We ran HISS on Ir₂PbGe in No. 187 and found that its computed band gap is 0.00 eV.

When low-pressure Mg₃BN₃ (under biaxial strain of -3% in the (0001) plane) is calculated with DFT-PBEsol, the energy relative to the unstrained cell is 17.01 meV/atom and the mean in-plane stress, positive in tension is -7.636 GPa.